V7Al [Cmmm], neutral Al vacancy, 32-atom cell, Al-rich; r²SCAN+rVV10; energy of formation: 3.48 eV
Sr2CuO3 (distrontium cuprate) [Immm], Br incorporated on the O sublattice (next to 1 Cu), 1 out of 15; WC (remark: doubtful: it includes the strain energy of another functional's geometry); ΔE_sub: 2.64 eV
GdCuIn(10-10) [P-62m], slab thickness = 6.4 Å; PBEsol; surface energy: 1.40 J/m^2
Al2BP3(100) [Imm2], slab thickness = 5.4 Å; SevenNet-0+D3(BJ) (machine-learned potential); surface energy: 1.08 J/m^2